According to RPBE on rescaled rev-vdW-DF2 geometries, Ge in place of one Si atom 4.4 Å below the Si-terminated tetragonal WSi2(112) surface (remark: the same calculation in rev-vdW-DF2 missed its lab check on pure metals) has a substitution energy of Ge for Si relative to bulk Ge and bulk Si of 0.74 eV. At the rev-vdW-DF2 level, the S_Rh defect 0.2 Å beneath the Al/Rh-terminated (110) surface of RhAl (S relaxes off the site) (remark: this method missed its lab check on pure metals; metastable, as the impurity lies lower away from the site) shows a reaction energy for substituting S for Rh, consuming H2S(g) and releasing H2(g) and Rh(s) of 0.19 eV and a segregation energy ΔE_seg referenced to a like site 4.3 Å beneath the surface (negative values favour this site) of -3.35 eV. According to RPBE on rescaled rev-vdW-DF2 geometries, W in place of one Si atom 5.3 Å below the Si-terminated ZrSi2(021) surface (axes c < a < b, W relaxes off the site) (remark: the same calculation in rev-vdW-DF2 missed its lab check on pure metals) has a substitution energy of W for Si relative to bulk W and bulk Si of 2.96 eV. According to RPBE on rescaled rev-vdW-DF2 geometries, Al/Co-terminated CoAl(110) with one outermost Al atom replaced by In (remark: the same calculation in rev-vdW-DF2 missed its lab check on pure metals) has an energy change on replacing one aluminum atom with indium drawn from gaseous InH3 less 3/2 H2, the removed atom going to solid aluminum of -1.21 eV and a segregation energy ΔE_seg referenced to a like site 4.1 Å beneath the surface (negative values favour this site) of -1.72 eV. According to RPBE on rescaled rev-vdW-DF2 geometries, a substitutional Ti atom in the top layer of Mo(100) (remark: the same calculation in rev-vdW-DF2 missed its lab check on pure metals; a whole plane shifted sideways, so it may depend on the slab's size) has a substitution energy of Ti for Mo relative to bulk Ti and bulk Mo of -0.95 eV and a segregation energy ΔE_seg referenced to a like site 4.6 Å beneath the surface (negative values favour this site) of -0.44 eV. According to BEEF-vdW on rescaled rev-vdW-DF2 geometries, oxygen incorporated at one aluminum lattice site in the surface plane of Al-terminated gamma-phase TiAl(110) (indices of the four-atom cell, O relaxes off the site) (remark: the same calculation in rev-vdW-DF2 missed its lab check on pure metals) has a reaction energy for substituting O for Al, consuming H2O(g) and releasing H2(g) and Al(s) of -0.40 eV and a segregation energy ΔE_seg referenced to a like site 5.5 Å beneath the surface (negative values favour this site) of -1.08 eV. At the r2SCAN+rVV10 on rescaled rev-vdW-DF2 geometries level, one fluorine atom incorporated on the cobalt sublattice of CoSi at 0.1 Å below the Co/Si-terminated (100) face (F relaxes off the site) (remark: the same calculation in rev-vdW-DF2 missed its lab check on pure metals; the slab may have a lower magnetic state; the clean slab may be magnetic; metastable, as the impurity lies lower away from the site) shows a substitutional defect formation energy E_f (F source: gaseous HF − ½ H2, Co sink: ferromagnetic solid Co) of -0.27 eV. According to BEEF-vdW on rescaled rev-vdW-DF2 geometries, Sb in place of one Al atom 2.1 Å below the Al/Ni-terminated NiAl(110) surface (remark: the same calculation in rev-vdW-DF2 missed its lab check on pure metals) has an energy change on replacing one aluminum atom with antimony drawn from gaseous SbH3 less 3/2 H2, the removed atom going to solid aluminum of 0.56 eV and a segregation energy ΔE_seg referenced to a like site 4.2 Å beneath the surface (negative values favour this site) of -0.21 eV.